Simulation summary

Crystal  Symmetry  Case  Theory  Remark  Result  experimental value
Rb2K2SeS  Pmn21  -0.5% biaxial strain in the (010) plane  TASK  -  computed band gap 4.93 eV  -
Pd6FeCoAg4  I4/mmm  -  PBEsol  not the ground state  volume 14.7 Å³ per atom  -
HfSn2S3Se3  R3, #146  in the TiSn2S3Se3 lattice  HISS  -  computed band gap 1.39 eV  -
hexagonal tungsten silicide  P6222, #180  uniaxial [1-100] strain of +1%  r²SCAN  -  lattice constant a 4.613 Å; lattice constant c 6.588 Å; density 9.899 g/cm³; mean distance to the nearest neighbour 2.558 Å; shortest distance from Si to its first shell of neighbours 2.552 Å; longest distance from Si to its first shell of neighbours 2.698 Å  unstrained WSi2 (CrSi2 type (C40), P6222): density = 10.12 g/cm³ (X-ray density); unstrained WSi2 (hexagonal C40, P6222): a = 4.61, c = 6.415 Å (metastable phase)